According to HISS, a Si dangling bond (backed by two Si and one O) near the interface of HfO2 on Si(001) (0.6 Å into the Si from interface 2, the lower (001) face of Si against HfO2, total charge 0, reaction: Si• + H2O → Si-OH + H) (remark: one path at one site in one model; the released atom ends up bonded, not free; an end point may not be fully relaxed; more than one step, with one saddle converged; not checked against measurements) has a ΔETS vs. DB⁰ + H2O(g) of 0.81 eV.
According to PBEsol on r2SCAN+rVV10 geometries, a perovskite cell of 8 BaTiO3 units with co-substitution of 4 Ba by La and 4 Ti by Sc (Cc (No. 9), one stress-free SQS cell, pseudocubic setting with a ≤ b ≤ c) (remark: not checked against measurements) has an avg. Ti Born effective charge (BEC, aa component) of 5.83 e, an average Born dynamical charge of Ti along b of 5.83 e, an avg. Ti Born effective charge (BEC, cc component) of 5.82 e, an avg. Sc Born effective charge (BEC, aa component) of 4.41 e, an average Born dynamical charge of Sc along b of 4.41 e and an avg. Sc Born effective charge (BEC, cc component) of 4.63 e.
At the LAK on r2SCAN geometries level, an O atom (bonded to 4 In; 3.76 Å from the defect) at an O vacancy holding two H (charge +2; as one H on metal and a hydroxyl; the missing O was bonded to 1 In and 3 Zn; nearest metals Zn at 1.7 Å, In at 1.9 Å, Zn at 2.2 Å, Zn at 2.7 Å and In at 3.3 Å) in amorphous In-Zn-O with In:Zn = 1:2 (remark: such values missed their lab check; a learned potential made the glass) shows a C_Q(¹⁷O) of 1.76 MHz.
According to rev-vdW-DF2//r2SCAN+rVV10, the ligand transfer F* + GeCl4 → Cl* + GeFCl3, which hands Cl to a top Zn atom (originally bonded to 5 F) on ZnF2(110) (surface area of 1.65 nm² per cell) (remark: r2SCAN+rVV10 missed its lab check on barriers; a more strongly bound state lies off this path) has an overall barrier height with desorption, max(Ej − Ei) for state j after state i of 0.67 eV.
At the harmonic transition-state theory on rev-vdW-DF2 level, the bond-breaking step Mo(OH)Cl4* → MoCl4* + OH* on the Mo/Si-terminated (110) slab of tetragonal MoSi2 (remark: this method missed its lab check on barriers) shows a decadic logarithm of the forward rate coefficient in s⁻¹ at 200 °C of 4.3, a decadic logarithm of the forward rate coefficient in s⁻¹ at 300 °C of 5.9, a decadic logarithm of the forward rate coefficient in s⁻¹ at 400 °C of 7.0 and a log10 of the reverse rate constant in s⁻¹ at 300 °C, per site at unit coverages of 3.2.
At the r2SCAN level, the (0001) surface of IrAl3 (space group P63/mmc) (Na3As-type structure, 15.5 Å slab, with a stepped cut in a cell of 8.53 × 8.53 Å at 60°, on one of the slab's two faces, for the Al atom 2.31 Å below the outermost atom) (remark: r2SCAN probably overstates the clean faces' magnetism; may depend on the slab's thickness) shows a q_Bader of 1.83 e and a minimum Al-Ir distance of 2.487 Å.
According to PW6B95-D3(BJ)//ωB97X-D3(BJ), an intermediate of the gas-phase oxygen transfer Ir(CH2CHCH2)(CO)3 + N2O → IrO(CH2CHCH2)(CO)3 + N2 (singlet, in which the incoming O or N is bound to a CO's carbon) (remark: not checked against measurements) has a ΔH_298 with respect to the isolated reactants of -212.3 kJ/mol.
According to DD-r2SCAN, a vacancy on the Cd sublattice (VCd) in zinc-blende CdTe (N↑ − N↓ equivalent to 1 μB at q = -1 and 0 μB at q = -2) (remark: one charge is never the lowest (negative U); such values missed their lab check) has an effective harmonic phonon energy of the q = -1 potential energy curve in the -1/-2 configuration coordinate diagram of 6 meV, a relaxation energy in charge state -2, from the equilibrium geometry of charge state -1 of 0.31 eV, a Huang–Rhys factor S for relaxation in charge state -2 from the geometry of charge state -1 of 38, an effective harmonic phonon energy of the q = -2 potential energy curve in the -1/-2 configuration coordinate diagram of 7 meV and a photoluminescence linewidth at 0 K for recombination of a conduction-band electron with the defect in charge state -1 of 0.14 eV.
At the LAK on r2SCAN geometries level, a Zn atom (neighbours O at 1.86, 1.97 and 2.12 Å; H at 1.78 Å; nearest metal In at 3.02 Å; 1.78 Å from the defect) at an O vacancy holding one H (charge 0; as H on metal; the missing O was bonded to 1 In, 1 Ga and 2 Zn; nearest metals Ga at 2.0 Å, Zn at 2.2 Å, In at 2.3 Å, Zn at 2.4 Å and In at 3.5 Å) in InGaZnO4 with an amorphous structure (remark: not checked against measurements; a learned potential made the glass; it may ionize in a larger cell; the isotropic part lacks core polarization; this form is never the stable one in HSE06) shows a ⁶⁷Zn isotropic hf coupling of 14.1 MHz, a smallest-magnitude principal value of the ⁶⁷Zn hyperfine tensor of 12.4 MHz, an intermediate-magnitude principal component of the zinc-67 hyperfine interaction of 12.9 MHz and a largest-magnitude principal value of the ⁶⁷Zn hyperfine tensor of 16.9 MHz.
According to PBEsol, Ti substituting for Al at the coincidence interface of Al-terminated θ-CuAl2(001) with Ti(0001) (1 solute per 1.08 nm², 3:15 surface unit cell match, twist angle 15°, Ti strain 0.1% and -3.6%) (remark: the same calculation in r2SCAN missed its lab check; an idealized interface, with no sites tried inside the Ti; the partner has distorted; the interface was relaxed in a higher electronic state; the conductor would break within itself first; the fracture surfaces are metastable) has an effect of solute on work of separation, per solute atom, Rice-Wang (positive = cohesion-enhancing, negative = embrittling), CuAl2-side fracture surface carrying the solute of 0.28 eV.
At the r2SCAN on r2SCAN+rVV10 geometries level, an m-ZrO2 (001) slab in vacuum (P21/c, 6 cation layers) (2×1 lateral cell (54 Å²), no adsorbates, 1 substitutional Al at Zr sites and 1 H_i, dopants in the subsurface cation layer) (remark: the same calculation in r2SCAN+rVV10 missed its lab check) shows a segregation energy relative to the film center (negative = favorable) of -0.835 eV per Al.
According to PW6B95-D3(BJ)//ωB97X-D3(BJ), the ligand redistribution TiH3F(g) + BH3(g) → TiH4(g) + BH2F(g) (remark: not checked against measurements) has an enthalpy change from reactants to products at 298 K of 92.3 kJ/mol.
At the BEEF-vdW on rev-vdW-DF2 geometries level, an ordered monolayer of the thiol C6HF5S (R-SH → RS* + ½ H2, R = pentafluorophenyl) on clean Cu(100) (coverage 3.16 molecules nm⁻², 2 per surface cell) (remark: not checked against measurements) shows a work function of the bare surface of 4.73 eV.
According to PBE0-D3(BJ) on r2SCAN+rVV10 geometries, the reaction Si-C + HBr → Si-Br + H-C of one molecule with one Si-C bond in a-SiOCN (11 at.% H, Si40O40N18C10H14 supercell) (attack on one representative Si center with 2 O, 1 N and 1 C neighbors, breaking its 1.88 Å bond to C with 2 H and 2 Si neighbors at 106°, 106° and 129° to that bond) (remark: the same calculation in r2SCAN+rVV10 missed its lab check on reaction energies; the glass is a bond-switching model) has a reaction energy relative to the gas-phase molecule and the pristine glass (negative = exothermic) of 0.78 eV.
At the optB88-vdW on rev-vdW-DF2 geometries level, an ordered monolayer of the amine C6H7N (R-NH2 → RNH2*, R = phenyl) on clean rutile TiO2 (110) surface (remark: this kind of calculation missed its lab check; sensitive to the slab's thickness; at one density or more, not every molecule is bonded to the surface) shows a SAM packing density with the lowest energy per adsorbate (2.61 vs 3.49 vs 5.23) of 2.61 molecules/nm².
According to HSE06-D3(BJ)//r2SCAN+rVV10 with a CCSD(T) cluster correction, the etch step (*O)3Si(OH) + H2O(g) + H2O(g) → (*O)2Si(OH)2 + *OH + H2O(g) (H2O breaking the Si-O back bond, with a second H2O as the proton's relay) on (101) α-cristobalite SiO2 bearing 4.9 NH2 groups per nm² (simulation cell of 1.63 nm²) (remark: not checked against measurements; the surface is metastable, as it has a lower form) has a co-adsorption energy of the two reactant molecules (negative if bound) of -1.09 eV, a reaction energy ΔEr (free reactants → free products) of 0.61 eV and a ΔE_rxn from isolated reactants to adsorbed products (before desorption) of 0.27 eV.
According to r2SCAN on HSE06 geometries, interstitial Pt in zinc-blende GaAs (space group F-43m) (charge +1, spin 1/2, about C1 symmetry, nucleus: Ga with 4 As at 2.44 to 2.46 Å, 2.44 Å from the atom with the most spin) (remark: the isotropic part lacks core polarization; in a test radical the isotropic part was over 25% off the all-electron value) has an isotropic hyperfine parameter a(⁶⁹Ga) of -33.2 MHz and a b(⁶⁹Ga) (axial hf term, A∥ = a + 2b) of -1.67 MHz.
At the level of a mean-field microkinetic model on r2SCAN+rVV10//rev-vdW-DF2 (worse than guessing on published processes), thermal ALD of RuAl on Al/Ru-terminated RuAl(110) from Ru(tmm)(CO)3, then Al(CH3CH(CH2)CH3)3 (doses: 10 Pa for 2 s then 100 Pa for 10 s, with 5 s purges, tmm: trimethylenemethane) (remark: this model missed its lab check; the model has no sink for the precursor's carbon, so any that stays limits growth; the slab's lower magnetic state isn't used; no growth of RuAl, with solid C favoured; that may be false, as this functional puts deposition too far uphill; not yet steady) shows a net Al loading per cycle at T = 300 °C of 0.025 atoms/nm² and a net Ru loading per cycle at T = 300 °C of 0.00 atoms/nm².
According to r2SCAN+rVV10 on rev-vdW-DF2 geometries, an ordered monolayer of the phosphonic acid C18H39O3P (R-PO(OH)2 → RPO3H* + H*, R = octadecyl, H* on a surface anion) on bare β-Ga2O3(010) (1.46 molecules per nm², 1 per cell) (remark: not checked against measurements; the uncoated surface has a lower, rebuilt form; protons moved, so the layer isn't quite the equation's product) has an energy change per molecule on reaction of the gas with the uncoated surface (negative if energy is released) of -5.97 eV.
At the r2SCAN+rVV10 level, the band of the skeletal bend at CH bonded to two C and Ru (mixed with the bend of CH bonded to two C and Ru; the highest in wavenumber of 4 such; 2 modes per cell) at the reacting site after the step RuCp2 → C10H9Ru* + H* (RuCp2 dissociates at a C-H bond of a ring) on bare Ru(0001) (1.0 nm² cell) (remark: such values missed their lab check in r2SCAN+rVV10; the product may have lower forms) shows an intensity-weighted ⟨ν̃_harm⟩ of 841 cm⁻¹.
According to rev-vdW-DF2, Al(CH3)2Cl* dissociation to Al(CH3)2* and Cl* on the Al/Co-terminated CoAl(110) surface at a preadsorbed Al coverage of 14.3 nm⁻² (in-plane cell area 0.91 nm²) (remark: this method puts whole depositions too far uphill; it may split as it lands; an adsorbed state may be short-lived) has a ΔE_rxn (species adsorbed separately) of 0.18 eV.
At the DD-PBE0 on HSE06 geometries level, an Y–Y defect pair (YAl–YAl) in w-AlN (charge -1, spin 1/2, about Cs symmetry, nucleus: Al with 4 N at 1.79 to 1.92 Å, 3.28 Å from the atom with the most spin) (remark: the isotropic part lacks core polarization) shows an isotropic component of the aluminum-27 hyperfine interaction of 10.8 MHz and a ²⁷Al anisotropic hyperfine constant b (A∥ = a + 2b) of 0.48 MHz.
At the LAK on r2SCAN geometries level, a Zn atom (bonded to 4 O at 1.94 to 2.03 Å) (the higher in coupling of 2 such) in amorphous Ga-Zn oxide (Ga:Zn = 1:2) (defect-free, quenched sample 5) (remark: such values missed their lab check; a learned potential made the glass) shows a nuclear quadrupole coupling constant C_Q of ⁶⁷Zn of 21.3 MHz.
At the r2SCAN+rVV10//rev-vdW-DF2 level, an adlayer of Cp on Al/Cu-terminated θ-CuAl2(101) (1.41 nm² cell) (remark: not checked against measurements) shows an integral formation energy per adsorbate at 0.7 nm⁻², CH4(g)/H2(g) references of 5.76 eV, an integral formation energy per adsorbate at 1.4 nm⁻², CH4(g)/H2(g) references of 5.81 eV, an integral formation energy per adsorbate at 2.1 nm⁻², CH4(g)/H2(g) references of 5.85 eV, an integral formation energy per adsorbate at 2.8 nm⁻², CH4(g)/H2(g) references of 5.89 eV, an integral formation energy per adsorbate at 3.6 nm⁻², CH4(g)/H2(g) references of 6.07 eV and an integral formation energy per adsorbate at 4.3 nm⁻², CH4(g)/H2(g) references of 6.21 eV.
At the r2SCAN+rVV10//rev-vdW-DF2 level, gaseous InC6H16NO in the saturated vapor over solid In2(C2H6NO)2(Et)4 (C2H6NO has SMILES NCC[O-]) (hypothetical P21/c molecular crystal with 2 formula units in the primitive cell, packing taken from the Al analog) (remark: the same calculation in rev-vdW-DF2 missed its lab check on differences between like compounds; melting and decomposition are ignored) shows a yi at T_sat(1 Torr) of 0.0013.
At the LAK on r2SCAN geometries level, an O atom (bonded to 1 Ga and 3 Zn; 3.75 Å from the defect) at an O vacancy (charge 0; the missing O was bonded to 3 In; nearest metals In at 1.8 Å, In at 2.0 Å, In at 2.5 Å, Zn at 3.4 Å and Ga at 3.5 Å) in amorphous InGaZnO_x (In/Ga/Zn molar ratio 2/3/1) (remark: such values missed their lab check; a learned potential made the glass) shows a C_Q(¹⁷O) of -1.62 MHz.
At the PBEsol on HSE06 geometries level, Tc on Al's site in α-Al2O3 (space group R-3c) (charge +2, spin 1, about C1 symmetry, nucleus: Al with 6 O at 1.81 to 2.04 Å, 2.89 Å from the atom with the most spin) shows a ²⁷Al quadrupolar coupling constant of -3.23 MHz and an atomic spin population (Voronoi partitioning) of 0.005 electrons.
At the r2SCAN+rVV10 level, the reaction O-SnMe3* + H2O → O-SnMe2(OH)* + CH4 (co-reactant's ligand exchange; following O-H* + SnMe4 → O-SnMe3* + CH4; the grafted Sn is bonded to one O of the surface) on hydroxylated (110) face of rutile SnO2 with 4.7 terminal OH and 4.7 bridging OH per nm² (A = 1.29 nm² per surface cell) (remark: sensitive to the slab's thickness) shows a ΔZPE_ads before reaction of 0.11 eV.
According to G₀W₀@r2SCAN + r2SCAN+rVV10 relaxation energies, Ba on As's site in monoclinic As2Se3 (space group P21/c) (on the 4e site with 3 Se neighbours at a mean 2.42 Å) (remark: not converged with the cell's size; not checked against measurements) has a (+/-) transition level above the valence band of 0.96 eV.
At the r2SCAN level, a Ta–La defect pair (TaZr–LaZr) in monoclinic ZrO2 (defect charge of 0) shows a net Bader charge of one oxygen atom located 1.3 Å from the centre of the defect of -1.26 e, a net Bader charge of one oxygen atom located 1.4 Å from the centre of the defect of -1.24 e, a net Bader charge of one oxygen atom located 2.4 Å from the centre of the defect of -1.26 e, a net Bader charge of one oxygen atom located 2.6 Å from the centre of the defect of -1.35 e, a net Bader charge of one oxygen atom located 2.7 Å from the centre of the defect of -1.29 e and a net Bader charge of one oxygen atom located 2.9 Å from the centre of the defect of -1.34 e.
At the RPBE//rev-vdW-DF2 level, SiH4* dissociation into SiH3* and H* on Si-terminated NbSi2(10-12) with 6.5 preadsorbed Br atoms per nm² (in-plane cell area 1.53 nm²) (remark: the surface itself rearranges) shows a transition-state energy relative to the separately adsorbed products of 0.74 eV and a saddle-point energy with respect to the gaseous reactant of 1.21 eV.
At the transition-state theory on PBEsol level, a single Ge adatom on W(211) (remark: the same calculation in r2SCAN+rVV10 missed its lab check on barriers) shows a single-path hopping rate in the second most favorable direction at 25 °C of 3.2e-15 s⁻¹, a single-path hopping rate in the second most favorable direction at 100 °C of 8.3e-10 s⁻¹, a single-path hopping rate in the second most favorable direction at 250 °C of 0.0012 s⁻¹ and a single-path hopping rate in the second most favorable direction at 400 °C of 3.3 s⁻¹.